Calculated properties

At the r²SCAN level, trigonal Pt₃Co₄Fe₃ (P3m1) shows a cell volume per atom of 12.9 Å3/atom. At the PBEsol level, La2RuTiO6 (P4/mmm) shows a cell volume per atom of 12.0 Å3/atom.